Computed values

Y3O4F in Cmc2_1
functional: r2SCAN
enthalpy of formation: -3.94 eV per atom

Mn2FeCoAl4 in C2/m
functional: r2SCAN
mass density: 5.38 g cm⁻³
cohesive energy: 4.09 eV per atom
total density of states (TDOS) at EF: 0.321 per eV per atom